DFT results

DFT (r2SCAN) run on cubic W (tungsten) (space group Im-3m), in hydrostatic tension finished: hydrostatic tensile stress at a mean linear strain of 0.8% = 7.37 GPa, hydrostatic tensile stress at a mean linear strain of 2% = 17.0 GPa, hydrostatic tensile stress at a mean linear strain of 4% = 29.7 GPa, hydrostatic tensile stress at a mean linear strain of 6% = 39.0 GPa, hydrostatic tensile stress at a mean linear strain of 8% = 45.5 GPa, hydrostatic tensile stress at a mean linear strain of 10% = 49.9 GPa
RPBE run on cubic InP (indium(III) phosphide) (space group F-43m), in hydrostatic tension finished: hydrostatic tensile stress at a mean linear strain of 12% = 7.89 GPa, hydrostatic tensile stress at a mean linear strain of 14% = 7.95 GPa, hydrostatic tensile stress at a mean linear strain of 16% = 7.86 GPa, hydrostatic tensile stress at a mean linear strain of 18% = 7.65 GPa
DFT (r2SCAN) run on Mo (space group Im-3m), in hydrostatic tension finished: hydrostatic tensile stress at a mean linear strain of 0.8% = 6.17 GPa, hydrostatic tensile stress at a mean linear strain of 2% = 14.2 GPa, hydrostatic tensile stress at a mean linear strain of 4% = 24.9 GPa
RPBE run on rhombohedral Al2O3 (aluminum oxide) (space group R-3c), corundum-type structure, in hydrostatic tension finished: hydrostatic tensile stress at a mean linear strain of 0.8% = 4.99 GPa, hydrostatic tensile stress at a mean linear strain of 2% = 11.5 GPa, hydrostatic tensile stress at a mean linear strain of 4% = 20.3 GPa, hydrostatic tensile stress at a mean linear strain of 6% = 26.8 GPa, hydrostatic tensile stress at a mean linear strain of 8% = 31.5 GPa